First-principles data

According to r2SCAN+rVV10, Ba2MnTe3 in Pnma has a rigidity modulus of 18 GPa and an elastic modulus of 46 GPa.
At the r2SCAN+rVV10 level, the (1 0 0) facet of c-Si shows an ionization energy of 5.14 eV. As measured, it has an ionisation energy of 5.11 eV (single crystal, (100) face, photoelectric yield threshold).
According to DFT-HSE06, Na2ZnS2 in Ibam has a computed smallest direct band-gap energy E_g,dir of 3.57 eV.
At the DFT-r2SCAN level, the (2 0 -1) facet of Ba15MgSn8O32 in Cm shows a surface energy γ of 0.56 J/m2.
At the DFT-r2SCAN level, DyFeSi in P4/nmm shows a K_0 of 95 GPa.
According to r2SCAN+rVV10, SrCdSbH in P3m1 has a rigidity modulus of 26 GPa and an elastic modulus of 64 GPa.
At the DFT-r2SCAN level, the (21-30) facet of Sc3CuAl3Si2 in P-62m shows a surface energy γ of 1.45 J/m2.
According to rev-vdW-DF2, Sn2O3 in R-3 has a volume per atom of 17.4 Å3/atom.
According to HSE06+D3, HgGeB4C16N16 in P-3m1 has a magnetic moment of 0.00 μ_B/atom.
According to r2SCAN+rVV10, BaPb2H2(CO3)2 in R-3m has a magnetic moment of 0.00 μ_B/atom.
At the r2SCAN+rVV10 level, SbTeSe4 in P-1 shows a rigidity modulus of 11 GPa and an elastic modulus of 27 GPa.
At the DFT-r2SCAN level, Sc5GaS4 in I4/m shows a ρ_calc of 3.82 g/cm^3, an energy relative to competing phases of 17 meV/atom, a cohesion energy of 5.31 eV per atom and a density of states at the Fermi energy of 0.34 per eV per atom.
At the DFT-r2SCAN level, the (10-10) facet of Tl3AsO4 in P6_3 shows an ionization energy of 5.60 eV.
According to DFT-HSE06, Ga4SnSb2Se in I-4 has a magnetic moment of 0.00 μ_B/atom.
At the DFT-r2SCAN level, AgInCr4S8 thiospinel shows a rigidity modulus of 35 GPa and an elastic modulus of 93 GPa.
According to DFT-HSE06, Ag2HgGeS4 in Pna2_1 has a computed smallest direct band-gap energy E_g,dir of 1.52 eV.